DFT results

crystal  symmetry  system  theory  surface energy γ [J/m2]
SrCuNiAs2  I-4m2  (100) surface, 6.2 Å film  MACE-MPA-0 (machine-learned potential)  0.83